First-principles data

| Crystal | Space group | Theory | Average distance d$_{avg}$ from Cd to the 8 nearest atoms [angstrom] |
|---|---|---|---|
| Sc6Zn4CdSi | Cmmm | r2SCAN | 2.953 |